HISS predicts that an intact O2 molecule in the interstitial space of amorphous In–Ga–Zn oxide (In/Ga/Zn = 2/1/2) (located by a void, where at net charge 0 it sits as triplet molecular O2, one end forming a 2.45 Å Zn–O bond and the other O free of metal bonds) (remark: a learned potential made the glass; not checked against measurements, and a related check on crystals missed; one site in one model; includes a lasting rearrangement of the glass) has an effective electron correlation energy (U) of 0.51 eV.
a collision-limit estimate on r2SCAN-D4//PBE0-D3(BJ) gives the gas-phase reaction Ge2H6 → GeH2(GeH3) + H (remark: not checked against measurements) a common logarithm of an upper bound on the high-pressure-limit rate constant in s⁻¹ at 200 °C of -19.2, a common logarithm of an upper bound on the high-pressure-limit rate constant in s⁻¹ at 300 °C of -12.8 and a common logarithm of an upper bound on the high-pressure-limit rate constant in s⁻¹ at 400 °C of -8.2.